DFT results

Within HSE06 hybrid DFT, the N-Ge pair (N(O)–Ge(La)) in hexagonal La2O3 in P-3m1 (remark: some electrons of Ge_La–N_O(-4) may be the host's own; shallow levels aren't counted) is found to have a lowest stable charge state of -4 e.
The vacancy-Sr pair (V(O)–Sr(Hf)) in monoclinic HfO2 in P21/c was studied in HSE06 hybrid DFT (remark: shallow levels aren't counted), where its lowest stable charge state equals -2 e.
The Zn-La pair (Zn(Al)–La(Al)) in α-Al2O3 was studied in HSE06 hybrid DFT (remark: shallow levels aren't counted), where its lowest stable charge state equals -1 e.
A zirconium–oxygen divacancy (V(Zr)–V(O)) in m-ZrO2 was studied in HSE06 hybrid DFT (remark: shallow levels aren't counted), where its lowest stable charge state equals -3 e.